Task: estimate the rSCAN result for Ni2O2Se (space group I4_1md) (at 4.5 gigapascals).
Answer: net moment 0.47 μB/atom

Task: estimate the HSE06@PBE result for a sheet of Mo2S3Se (-0.75% uniaxial strain along a shortest lattice vector) (remark: doubtful).
Answer: ionization energy 5.70 eV

Task: estimate the vdW-DF-cx result for RhAl5 (space group Amm2).
Answer: density of states within about 0.2 eV of the Fermi level 0.396 states/eV per atom

Q: What does DFT (PBE) give for Hf2Zr3O10 (space group I4/mmm) (remark: doubtful: it includes the strain energy of another functional's geometry)?
A: The energy of formation is -3.42 eV/atom.

Task: estimate the HSE06 hybrid DFT result for CrNbO4 (chromium orthoniobate) (space group Cmmm).
Answer: largest spin moment on one atom 2.467 μB

Q: What does MACE-MPA-0 (machine-learned potential) give for ordered Sn0.25Si0.75O2 (space group C2) (-1.5% isotropic strain within the (001) plane)?
A: The volume is 16.6 Å³/atom.

Task: estimate the RPBE result for LiAg2 (space group P-62m) (uniaxial strain ε = -1.2% along [1-100]).
Answer: energy relative to the unstrained cell 0.590 meV/atom and uniaxial stress, positive in tension -0.784 GPa

Task: estimate the r2SCAN meta-GGA result for GdTiGe (space group I4/mmm) (-3% biaxial strain in the (001) plane).
Answer: computed band gap 0.00 eV

Task: estimate the DFT (PBE) result for Be12Cr (space group I4/mmm).
Answer: net moment 0.12 μB/atom
In the lab, it shows a saturation moment per atom of 0.023 μB (Mn12Th type).

Q: What does DFT (PBE) give for InGa5N6 (space group R3) (+0.8% isotropic strain within the (11-20) plane)?
A: The mean electron mass is 0.12 m_e.

Task: estimate the DFT (PBEsol) result for a 2D slab of AlB3N2P2 (in-plane εxx = εyy = -3%) (remark: doubtful).
Answer: electron affinity 3.85 eV

Task: estimate the GFN1-xTB (tight binding) result for GaAl4PAs4 (space group R3m).
Answer: volume 22.0 Å³/atom

Q: What does PBE+D3(BJ) give for HfZrTiTe6 (space group P3m1) (+0.75% isotropic strain within the (0001) plane)?
A: The density of states within about 0.2 eV of the Fermi level is 0.379 states/eV per atom, the energy relative to the unstrained cell is 0.813 meV/atom and the mean in-plane stress, positive in tension is 0.640 GPa.

Task: estimate the DFT (PBE) result for Nb3WO8 (space group C2/m) (remark: doubtful: the average over energy may be far from the value at the Fermi level itself, and can even change the other way).
Answer: density of states within about 0.4 eV of the Fermi level 0.448 states/eV per atom

Task: estimate the LAK result for Y2GeSnO7 (space group Cm) (-0.75% biaxial strain in the (010) plane) (remark: doubtful: it includes the strain energy of another functional's geometry).
Answer: energy relative to the unstrained cell 1.006 meV/atom

Task: estimate the DFT (PBEsol) result for CuCo5S8 (space group F-43m).
Answer: lattice constant a 9.253 Å, density 5.154 g/cm³ and mean distance to the nearest neighbour 2.174 Å

Q: What does DFT-LDA give for GeSi5 (space group P2/m) (at 1 gigapascals)?
A: The hole mass (harmonic mean over directions) is 0.202 m_e.

Q: What does DFT (PBE) give for Al4PAs3 (space group Pmm2) (+3% biaxial strain in the (001) plane, other dimensions held)?
A: The energy relative to the unstrained cell is 19.23 meV/atom and the mean in-plane stress, positive in tension is 4.227 GPa.

Task: estimate the CHGNet 0.3.0 (machine-learned potential) result for HfTiO4 (space group P4/mmm).
Answer: volume 10.2 Å³/atom

Task: estimate the DFT (PBEsol) result for TiTaHfAl9 (space group Fmm2).
Answer: volume 16.0 Å³/atom

Task: estimate the DFT (PBE) result for diamond-cubic germanium (space group Fd-3m).
Answer: bulk modulus 52 GPa
In the lab, it shows a bulk modulus of 75 GPa (diamond, 300 K).

Task: estimate the GW (G0W0@PBE) result for BiScO3 (space group P3m1).
Answer: computed band gap 1.73 eV

Q: What does DFT (PBE) give for Y2CoSn8 (space group P4/mmm)?
A: The bulk modulus is 63 GPa.

Q: What does RPBE give for cuprite dicopper oxide?
A: The lowest optical phonon at the zone centre (negative if imaginary) is 73.20 cm⁻¹.